Calculated properties

compound  symmetry  case  functional  remark  result
subsurface interstitial F under the Ni/Si-terminated NiSi(010) surface  -  axes b < a < c, the most weakly bound atom of an adsorbed layer of 10.4 F atoms/nm² (6 per cell), with the others left on the surface, most stable site up to 2.15 Å deep  rev-vdW-DF2  a whole plane shifted sideways, so it may depend on the slab's size; metastable, as a structure with a displaced host atom lies lower  largest displacement of a host atom (in the cell, from all its F atoms together) 1.25 Å; strain energy of the host lattice (in the cell, from all its F atoms together) 2.35 eV
clean monoclinic HfO₂(1̄11) slab  -  surface Hf atom (bonded to 6 O, and to O of the adsorbate; 1.3 Å below the adsorbate-free surface's top heavy atom) beside intact adsorbed EtCOOH, coverage 0.76 per nm²  HSE06 ΔSCF on r2SCAN+rVV10 geometries  its lab check passed, but had no case like this; its calibration, in a metal, may not carry over; at best metastable, as a reacted form is lower; a bond of the surface opens; less sure for a transition metal in a compound  core-level Hf 4f7/2 binding energy (from the vacuum level of the adsorbate-free surface, calibrated to one measured line) 21.65 eV
AlH3(N(CH3)3) adsorbed on Mo(110) precovered with 5.3 I per nm²  -  1.12 nm² cell  r2SCAN+rVV10//rev-vdW-DF2  the same calculation in rev-vdW-DF2 missed its lab check on clean surfaces; it may split as it lands  adsorption energy (negative if bound) -2.76 eV
α-quartz GeO2  P3121  Al on Ge's site, net spin 2 μB at charge +1 and 1 μB at charge 0, in a metastable form at charge +1  HSE06  from an extrapolated curve; such values missed their lab check  relaxation energy (charge +1, from the geometry of charge 0) 0.83 eV; Huang Rhys factor (charge +1, from the geometry of charge 0) 23
near-interface H_i at the GaAs(001)/pseudomorphic In₀.₅Ga₀.₅P interface  -  0.4 Å into the GaAs from interface 1, bonded to 1 P at charge +1, bonded to 1 Ga at charge -1  r2SCAN  one site in one model; its depth differs with its charge; the same calculation in HSE06 missed its lab check  effective correlation energy U (charge 0) -0.63 eV
GaN(0001) surface with OH on three out of every four top Ga atoms and H₂O on the fourth  -  reaction O-H* + ZnEt2 → O-ZnEt* + C2H6 (first ligand exchange), 1.05 nm² cell  RPBE//r2SCAN+rVV10  not checked against measurements; the polar slab has an unscreened field  adsorption energy before reaction (negative if bound) 0.74 eV
orthorhombic (Pca2_1) Hf₀.₅Zr₀.₅O₂(001) ferroelectric capacitor with Mo(110) electrodes at zero bias  -  8 cation planes thick, ordered alloy, bcc Mo strained to fit the film, abrupt single-domain model, polarization counted from cubic fluorite, polarized from bottom to top, with one added O atom between cation planes 3 and 4 from the bottom, one per 79 Å², neutral cell  r2SCAN+rVV10  not checked against measurements  distance from the added O to the nearest Zr (after relaxation) 2.14 Å; distance from the added O to the nearest O (after relaxation) 1.45 Å; distance from the added O to the nearest Hf (after relaxation) 2.08 Å
NbB2  P6/mmm  Al migration by the interstitial mechanism  optB86b-vdW on r2SCAN geometries  not checked against measurements  migration barrier (within the (001) plane) 3.46 eV; upper bound on the migration barrier (in all three dimensions) 3.54 eV; solution energy at the highest saddle (against bulk Al) 11.30 eV; energy of the true interstitial above the lowest form, where it takes a host atom's site 3.34 eV; migration barrier as a true interstitial, never resting on a host atom's site 0.12 eV
Cl adatom on Pt(100)  -  -  r2SCAN+rVV10  this method missed its lab check on barriers  hopping diffusion barrier in the easiest direction 0.258 eV
Sb on Si's site near the interface of SiO2 on Si(001) (model 3)  -  1.2 Å into the amorphous SiO2 from interface 2, at a site bonded to 4 O  HSE06  one site in one model; shallow levels aren't counted; includes a wider rearrangement of the stack  stable charge with the Fermi level at the VBM of Si 1 e; stable charge with the Fermi level at the CBM of Si -1 e
a bilayer of ZrSSe (S-Zr-Se from the bottom) on ZrSSe (Se-Zr-S from the bottom) midway between AcB CaB and AcB AbC stacking  -  sites lettered from the bottom, anions in capitals  HSE06-D3(BJ) on r2SCAN+rVV10 geometries  not checked against measurements; sensitive to the layer spacing, which this method didn't relax  energy relative to AcB CaB stacking 19.05 meV per unit cell
amorphous Ga-Zn mixed oxide with a molar Ga-to-Zn ratio of 1:2  -  O atom (neighbours Ga at 1.86 Å (which has 4 O), Ga at 1.91 Å (5 O), Zn at 1.94 Å (4 O)), defect-free, quenched sample 6  HSE06 ΔSCF on r2SCAN geometries  not checked against measurements; a learned potential made the glass  core-level O 1s binding-energy shift (relative to its element's mean in the defect-free film) 0.10 eV
gas-phase protolysis Rh(C2H4)2(acac) + N2H4 → Rh(NH2NH)(C2H4)2 + Hacac  -  Hacac: acetylacetone (enol), acac: acetylacetonate  ωB97X-D3(BJ)  -  Rh-O distance (reacting bond in the first reactant) 2.05 Å; Rh-O Mayer bond order (reacting bond in the first reactant) 0.72; Hirshfeld charge on the Rh in the first reactant 0.36 e; H-N distance (reacting bond in the second reactant) 1.02 Å; H-N Mayer bond order (reacting bond in the second reactant) 0.99
W2C  P-31m  Pd on C's site, the lowest of the inequivalent sites, rich limits set by the pure elements or spontaneous vacancies, ignoring other compounds  optB86b-vdW on r2SCAN geometries  not checked against measurements  solution energy (W-rich, Pd from bulk Pd) 4.66 eV; solution energy (C-rich, Pd from bulk Pd) 4.81 eV
the aqueous cleavage of the Si-O bond of Si(OH)2F-OSiH3 (a cluster model of SiO2) by water  -  2 further explicit waters, in pure water, associative path  LC-ωPBE-D3(BJ)/SMD//B3LYP-D4  this method missed its lab check; the change with temperature is unreliable  log10 of the Eyring rate per bond in s⁻¹ (80 °C, in pure water) 2.2; log10 of the Eyring rate per bond in s⁻¹ (160 °C, in pure water) 2.3
2H-MoS2  P63/mmc  Ta on Mo's site next to a vacancy of S, 2H polytype, at the measured lattice, charge -1  r2SCAN  the vacancy's electrons may be shared out unevenly  Bader charge of Mo (mean over 2 atoms 2.5 Å from the defect's centre) 1.01 e; Bader charge of S (mean over 2 atoms 2.5 Å from the defect's centre) -0.74 e; Bader charge of S (one atom 2.6 Å from the defect's centre) -0.75 e; Bader charge of S (mean over 2 atoms 3.3 Å from the defect's centre) -0.66 e; Bader charge of Mo (mean over 2 atoms 3.4 Å from the defect's centre) 1.21 e; Bader charge of S (mean over 2 atoms 3.4 Å from the defect's centre) -0.71 e
4H-SiC  P6₃mc  Cl_C–Ga_Si center, 4H polytype, charge 0, Cs symmetry  r2SCAN  -  mean distance from Cl to 2 Si neighbours (for the defect's Cl, 96-site cell, one k-point) 2.229 Å; net spin moment 0 μB
(2×1) Si(001) with H termination everywhere else  -  band of the rock of GeH3 bonded to Si (mixed with the motion of the slab's own bonds; 2 modes per cell) at the reacting site after the step Ge2H6(g) → GeH3* + GeH3* (at the two atoms of one dimer (bare Si and bare Sn)), 2.4 nm² cell  PBEsol  not checked against measurements; the product may have lower forms  infrared intensity (per cell, field normal to the surface) 1.2 km/mol
O vacancy with added Cl near the interface of SiO₂ on the polar faces of GaN  -  0.7 Å into the amorphous SiO2 from interface 1, the Ga face, (0001), of GaN against SiO2  HSE06  one site in one model; includes a wider rearrangement of the stack; this method missed its lab check  transition level above valence band of GaN (+1/-1) 2.78 eV
amorphous mixed oxide of indium, gallium and zinc in the atomic proportions 2:3:1  -  O atom (bonded to 2 In and 1 Ga; 2.86 Å from the defect) at an O vacancy (charge 0; the missing O was bonded to 3 In; nearest metals In at 1.8 Å, In at 2.0 Å, In at 2.5 Å, Zn at 3.4 Å and Ga at 3.5 Å)  r2SCAN  such values missed their lab check; a learned potential made the glass  quadrupole coupling C_Q of ¹⁷O 6.25 MHz; field-gradient asymmetry η 0.28
Si-site P substitution at the coincidence interface joining tetragonal WSi₂(110) to Si-terminated 3C-SiC(111)  -  one solute atom per 0.71 nm², matched at 4:9 surface cells, rotated by 0.2°, SiC strained by -1.7% and -2.5%  r2SCAN  not checked against measurements; an idealized interface, with no sites tried inside the SiC  free-surface segregation energy from a substitutional site in bulk WSi2 (negative if bound) (solute on the WSi2 fracture surface) -0.65 eV
amorphous Ga-Zn mixed oxide with a molar Ga-to-Zn ratio of 1:5  -  O atom (bonded to 1 Ga and 2 Zn; 3.02 Å from the defect) at an O vacancy holding one H (charge -1; as H on metal; the missing O was bonded to 4 Zn; nearest metals Zn at 1.6 Å, Zn at 1.7 Å, Zn at 1.7 Å, Zn at 2.2 Å and Zn at 3.5 Å)  LAK on r2SCAN geometries  such values missed their lab check; a learned potential made the glass; metals trap two of the electrons, and in HSE06 such forms are almost never as stable as charge +1; the sign means little, as η is near 1  quadrupole coupling C_Q of ¹⁷O -3.19 MHz
perovskite BaTiO3 with 2 Sr for Ba and 2 Zr for Ti in 8 formula units  -  one quasi-random cell, stress-free, space group Cm  r2SCAN+rVV10  not checked against measurements  effective coordination number of Ba 11.8; largest displacement of Ba from its ideal site 0.12 Å; mean bond length of Ti 1.932 Å; shortest bond of Ti 1.830 Å; effective coordination number of Ti 4.9; largest displacement of Ti from its ideal site 0.22 Å
Cl_O in amorphous In-Ga-Zn-O (In:Ga:Zn = 1:1:2)  -  -  HSE06  a learned potential made the glass; not checked against measurements  standard deviation over sites of the reaction energy of filling the O vacancy (from ½Cl2, charge +2 when empty and +1 when filled, Fermi level at the conduction band minimum) 0.82 eV